Simulation summary

crystal; symmetry; case; method; remark; result
scheelite-type zirconium germanate; -; Fe-on-Ge substitution, 1 out of 8; TASK; -; "total spin moment ms of the cell 3.981 μB; largest single-site spin moment (m_max) 3.496 μB"
cadmium germanium phosphide chalcopyrite; -; Ni-on-Ge substitution, 1 out of 8; GGA-PBEsol; doubtful; "total spin moment ms of the cell 0.146 μB; largest single-site spin moment (m_max) 0.055 μB"
MgBi2O6; P42/mnm; Cr substituting for Bi, 1 in 8; DFT-LDA; -; "total spin moment ms of the cell 0.926 μB; largest single-site spin moment (m_max) 0.905 μB"
monoclinic WO3; P21/c; Ni substituting for W (site 2 of 2), 1 in 8; r²SCAN; -; "total spin moment ms of the cell 2 μB; largest single-site spin moment (m_max) 0.847 μB"
zinc metasilicate; No. 160; N-on-O substitution (site 1 of 3), N doping level: 16.7%; PBEsol+U; -; "total spin moment ms of the cell 0.991 μB; largest single-site spin moment (m_max) 0.507 μB"
diamond cubic silicon; No. 227; Cd at a substitutional site, 1 out of 54; r2SCAN+rVV10; doubtful: the moment doesn't fit the electron count, so bands are partly filled on this k-mesh; "total spin moment ms of the cell 0.750 μB; largest single-site spin moment (m_max) 0.053 μB"
Cu2SnCl6 (copper tin chloride); No. 146; O-on-Cl substitution (site 2 of 2), 1 out of 24; r2SCAN+D3(BJ); -; "total spin moment ms of the cell 1 μB; largest single-site spin moment (m_max) 0.463 μB"
sillimanite (Al2SiO5); -; Cr-on-Al substitution (6-fold site), 1 out of 8; r2SCAN+rVV10; -; "total spin moment ms of the cell 3 μB; largest single-site spin moment (m_max) 2.550 μB"
Ga3Al4N7; R-3m; Zn substituting for Al (site 2 of 2), 25% Zn; PBEsol+U; doubtful; "total spin moment ms of the cell 0.000 μB; largest single-site spin moment (m_max) 0.000 μB"
SrPtH4 (strontium platinum hydride); No. 71; neutral H vacancy, supercell size: 36 atoms; AM05; doubtful; total spin moment ms of the cell 1 μB
Zn3Mo2O9 (zinc molybdenum oxide); No. 11; Ag-on-Mo substitution (site 2 of 2), 1 out of 4; GGA-PBEsol; doubtful: the moment doesn't fit the electron count, so bands are partly filled on this k-mesh; "total spin moment ms of the cell 0.883 μB; largest single-site spin moment (m_max) 0.221 μB"
wurtzite-stannite Cu2CdSiS4; -; Bi-on-Cd substitution, 1 out of 4; optB86b-vdW; -; "total spin moment ms of the cell 0.999 μB; largest single-site spin moment (m_max) 0.443 μB"
W2Mo2SSe7; No. 156; neutral Mo vacancy (next to 6 Se), supercell size: 36 atoms; DFT-LDA; doubtful: the moment doesn't fit the electron count, so bands are partly filled on this k-mesh; "total spin moment ms of the cell 0.750 μB; largest single-site spin moment (m_max) 0.113 μB"
Mn2Cl2BrI; No. 8; In-on-Mn substitution (next to 3 Br and 3 Cl), 1 out of 8; r2SCAN+rVV10; doubtful: the moment doesn't fit the electron count, so bands are partly filled on this k-mesh; "total spin moment ms of the cell 4.222 μB; largest single-site spin moment (m_max) 4.563 μB"
sodium permanganate; No. 14; neutral Na vacancy, supercell size: 24 atoms; r²SCAN; -; "total spin moment ms of the cell 1 μB; largest single-site spin moment (m_max) 0.349 μB"
akimotoite (magnesium metasilicate); -; Ag-on-Si substitution, 1 out of 8; PBEsol+D3; -; "total spin moment ms of the cell 1 μB; largest single-site spin moment (m_max) 0.331 μB"
GeCu2O4; C2/c; Ti substituting for Ge, 1 in 4; PBEsol+U; -; "total spin moment ms of the cell 0.000 μB; largest single-site spin moment (m_max) 0.690 μB"
PtNi6Ge (platinum nickel germanide); No. 187; neutral H interstitial, supercell size: 24 atoms; MS-PBEl; doubtful; total spin moment ms of the cell 9.211 μB
hcp Co; P63/mmc; Zr substituting for Co, 1 in 36; r²SCAN; doubtful; total spin moment ms of the cell 59.5 μB
4H-germanium carbide; -; neutral Ge vacancy (site 2 of 2), supercell size: 32 atoms; MS-B86bl; -; "total spin moment ms of the cell 0.000 μB; largest single-site spin moment (m_max) 0.348 μB"
Al6BP7; No. 160; Se-on-P substitution (site 4 of 7), 1 out of 21; BEEF-vdW; doubtful; "total spin moment ms of the cell 0.483 μB; largest single-site spin moment (m_max) 0.007 μB"
coloradoite (mercury telluride); -; Zr-on-Hg substitution, 1 out of 16; GGA-PBEsol; doubtful: the moment doesn't fit the electron count, so bands are partly filled on this k-mesh; "total spin moment ms of the cell 1 μB; largest single-site spin moment (m_max) 0.487 μB"
BaCo3NiO8 (barium cobalt nickel oxide); No. 166; Rh-on-Ni substitution, 1 out of 4; EV93; -; "total spin moment ms of the cell 5.007 μB; largest single-site spin moment (m_max) 0.350 μB"
WMo3STe7; No. 1; Bi-on-Te substitution (site 7 of 7), 1 out of 28; r2SCAN+rVV10; -; "total spin moment ms of the cell 1 μB; largest single-site spin moment (m_max) 0.388 μB"